formula; symmetry; functional; E_onset (direct absorption, α = 1/μm) [eV]; calculated absorption threshold measured from the band-gap energy [eV]; E_onset (direct absorption, α = 10/μm) [eV]; absorption coefficient at 589 nm from direct transitions [per μm]; ideal solar conversion efficiency of a 0.5 micron thick PV cell without phonon-assisted absorption [%]
monoclinic C3H10CdNO7P; Cc; r2SCAN+rVV10 shifted to the HSE06 gap; 6.74; 0.23; 7.09; 0.00; 0.0
hexagonal SrLaSi4N7; P63mc; r2SCAN shifted to the HSE06 gap; 4.64; 0.98; 5.12; 0.00; 0.0